Simulation summary

r²SCAN+rVV10 predicts that AuIn3Te5 (space group P1) has a κ_lat along the a axis at 300 K from the phonon Boltzmann equation in r2SCAN of 0.38 W/(m K), a lattice thermal conductivity along the b axis at 300 K (BTE, r2SCAN) of 0.50 W/(m K), a c-axis κ_lat at 300 K from first-principles Boltzmann transport (r²SCAN) of 0.41 W/(m K), a Λ at κ_cum/κL = 0.5 (r2SCAN phonon BTE, 300 K) of 33.8 nm, a direction-averaged phonon thermal conductivity of the isotopically pure crystal at 300 K from the Boltzmann transport equation with r2SCAN of 0.45 W/(m K) and a τ_4ph⁻¹/τ_tot⁻¹ for heat-carrying modes (r2SCAN-BTE, T = 300 K) of 35.1 %.

r²SCAN gives Ag2MgSiTe4 (space group Pc) a κ_lat along the a axis at 300 K from the phonon Boltzmann equation in r2SCAN of 0.82 W/(m K), a lattice thermal conductivity along the b axis at 300 K (BTE, r2SCAN) of 0.73 W/(m K), a c-axis κ_lat at 300 K from first-principles Boltzmann transport (r²SCAN) of 0.88 W/(m K), a Λ at κ_cum/κL = 0.5 (r2SCAN phonon BTE, 300 K) of 66.2 nm, a direction-averaged phonon thermal conductivity of the isotopically pure crystal at 300 K from the Boltzmann transport equation with r2SCAN of 0.82 W/(m K) and a 4-phonon to total scattering rate ratio τ_4ph⁻¹/τ_tot⁻¹ for heat-carrying modes at 300 K (r2SCAN) of 25 %.

r²SCAN+rVV10 predicts that TlInSe2 (space group R-3m) has a κ_lat along the a axis at 300 K from the phonon Boltzmann equation in r2SCAN of 1.16 W/(m K), a lattice thermal conductivity along the b axis at 300 K (BTE, r2SCAN) of 1.16 W/(m K), a c-axis κ_lat at 300 K from first-principles Boltzmann transport (r²SCAN) of 0.81 W/(m K), a Λ at κ_cum/κL = 0.5 (r2SCAN phonon BTE, 300 K) of 3.2 nm, a direction-averaged phonon thermal conductivity of the isotopically pure crystal at 300 K from the Boltzmann transport equation with r2SCAN of 1.05 W/(m K) and a τ_4ph⁻¹/τ_tot⁻¹ for heat-carrying modes (r2SCAN-BTE, T = 300 K) of 16.3 %.

r²SCAN predicts that Al3O6Y (space group C2/c) has a κ_lat along the a axis at 300 K from the phonon Boltzmann equation in r2SCAN of 7.69 W/(m K), a lattice thermal conductivity along the b axis at 300 K (BTE, r2SCAN) of 7.42 W/(m K), a c-axis κ_lat at 300 K from first-principles Boltzmann transport (r²SCAN) of 9.58 W/(m K), a Λ at κ_cum/κL = 0.5 (r2SCAN phonon BTE, 300 K) of 36.9 nm, a direction-averaged phonon thermal conductivity of the isotopically pure crystal at 300 K from the Boltzmann transport equation with r2SCAN of 8.31 W/(m K) and a τ_4ph⁻¹/τ_tot⁻¹ for heat-carrying modes (r2SCAN-BTE, T = 300 K) of 3.8 %.

r²SCAN predicts that MgZr2O5 (space group Cmcm) has a κ_lat along the a axis at 300 K from the phonon Boltzmann equation in r2SCAN of 10.37 W/(m K), a lattice thermal conductivity along the b axis at 300 K (BTE, r2SCAN) of 8.06 W/(m K), a c-axis κ_lat at 300 K from first-principles Boltzmann transport (r²SCAN) of 10.08 W/(m K), a Λ at κ_cum/κL = 0.5 (r2SCAN phonon BTE, 300 K) of 76.6 nm, a direction-averaged phonon thermal conductivity of the isotopically pure crystal at 300 K from the Boltzmann transport equation with r2SCAN of 9.57 W/(m K) and a τ_4ph⁻¹/τ_tot⁻¹ for heat-carrying modes (r2SCAN-BTE, T = 300 K) of 8.1 %.

r²SCAN+rVV10 gives Ga4P4SZn (space group Imm2) a κ_lat along the a axis at 300 K from the phonon Boltzmann equation in r2SCAN of 39.87 W/(m K), a lattice thermal conductivity along the b axis at 300 K (BTE, r2SCAN) of 32.43 W/(m K), a c-axis κ_lat at 300 K from first-principles Boltzmann transport (r²SCAN) of 38.85 W/(m K), a Λ at κ_cum/κL = 0.5 (r2SCAN phonon BTE, 300 K) of 518.6 nm, a direction-averaged phonon thermal conductivity of the isotopically pure crystal at 300 K from the Boltzmann transport equation with r2SCAN of 38.56 W/(m K) and a τ_4ph⁻¹/τ_tot⁻¹ for heat-carrying modes (r2SCAN-BTE, T = 300 K) of 11.5 %.

r²SCAN predicts that ordered Ga1.5Al0.5O3 (space group R-3) has a κ_lat along the a axis at 300 K from the phonon Boltzmann equation in r2SCAN of 11.47 W/(m K), a lattice thermal conductivity along the b axis at 300 K (BTE, r2SCAN) of 11.47 W/(m K), a c-axis κ_lat at 300 K from first-principles Boltzmann transport (r²SCAN) of 14.64 W/(m K), a Λ at κ_cum/κL = 0.5 (r2SCAN phonon BTE, 300 K) of 84.3 nm, a direction-averaged phonon thermal conductivity of the isotopically pure crystal at 300 K from the Boltzmann transport equation with r2SCAN of 12.61 W/(m K) and a τ_4ph⁻¹/τ_tot⁻¹ for heat-carrying modes (r2SCAN-BTE, T = 300 K) of 4.0 %.

r²SCAN gives InLa2O2 (space group I4/mmm) (remark: without scattering by spins) a κ_lat along the a axis at 300 K from the phonon Boltzmann equation in r2SCAN of 4.28 W/(m K), a lattice thermal conductivity along the b axis at 300 K (BTE, r2SCAN) of 4.28 W/(m K), a c-axis κ_lat at 300 K from first-principles Boltzmann transport (r²SCAN) of 1.17 W/(m K), a direction-averaged phonon thermal conductivity of the isotopically pure crystal at 300 K from the Boltzmann transport equation with r2SCAN of 3.25 W/(m K) and a largest eigenvalue of κ_lat (r2SCAN, phonon BTE, T = 300 K) of 4.28 W/(m K).

r²SCAN+rVV10 gives AsOsS (space group P21) a κ_lat along the a axis at 300 K from the phonon Boltzmann equation in r2SCAN of 34.26 W/(m K), a lattice thermal conductivity along the b axis at 300 K (BTE, r2SCAN) of 35.95 W/(m K), a c-axis κ_lat at 300 K from first-principles Boltzmann transport (r²SCAN) of 37.68 W/(m K), a Λ at κ_cum/κL = 0.5 (r2SCAN phonon BTE, 300 K) of 187.9 nm, a direction-averaged phonon thermal conductivity of the isotopically pure crystal at 300 K from the Boltzmann transport equation with r2SCAN of 36.92 W/(m K) and a τ_4ph⁻¹/τ_tot⁻¹ for heat-carrying modes (r2SCAN-BTE, T = 300 K) of 1.4 %.

r²SCAN+rVV10 predicts that CsRbCdSnTe4 (space group P-42c) has a κ_lat along the a axis at 300 K from the phonon Boltzmann equation in r2SCAN of 0.69 W/(m K), a lattice thermal conductivity along the b axis at 300 K (BTE, r2SCAN) of 0.69 W/(m K), a c-axis κ_lat at 300 K from first-principles Boltzmann transport (r²SCAN) of 1.28 W/(m K), a Λ at κ_cum/κL = 0.5 (r2SCAN phonon BTE, 300 K) of 19.7 nm, a direction-averaged phonon thermal conductivity of the isotopically pure crystal at 300 K from the Boltzmann transport equation with r2SCAN of 0.90 W/(m K) and a τ_4ph⁻¹/τ_tot⁻¹ for heat-carrying modes (r2SCAN-BTE, T = 300 K) of 10.1 %.

r²SCAN+rVV10 predicts that CsInRbSb2 (space group Cmcm) has a κ_lat along the a axis at 300 K from the phonon Boltzmann equation in r2SCAN of 0.54 W/(m K), a lattice thermal conductivity along the b axis at 300 K (BTE, r2SCAN) of 0.18 W/(m K), a c-axis κ_lat at 300 K from first-principles Boltzmann transport (r²SCAN) of 0.29 W/(m K), a Λ at κ_cum/κL = 0.5 (r2SCAN phonon BTE, 300 K) of 11.0 nm, a direction-averaged phonon thermal conductivity of the isotopically pure crystal at 300 K from the Boltzmann transport equation with r2SCAN of 0.34 W/(m K) and a τ_4ph⁻¹/τ_tot⁻¹ for heat-carrying modes (r2SCAN-BTE, T = 300 K) of 17.0 %.

r²SCAN predicts that BaZn2O3 (space group Immm) has a κ_lat along the a axis at 300 K from the phonon Boltzmann equation in r2SCAN of 4.31 W/(m K), a lattice thermal conductivity along the b axis at 300 K (BTE, r2SCAN) of 3.98 W/(m K), a c-axis κ_lat at 300 K from first-principles Boltzmann transport (r²SCAN) of 3.93 W/(m K), a Λ at κ_cum/κL = 0.5 (r2SCAN phonon BTE, 300 K) of 19.1 nm, a direction-averaged phonon thermal conductivity of the isotopically pure crystal at 300 K from the Boltzmann transport equation with r2SCAN of 4.10 W/(m K) and a τ_4ph⁻¹/τ_tot⁻¹ for heat-carrying modes (r2SCAN-BTE, T = 300 K) of 7.8 %.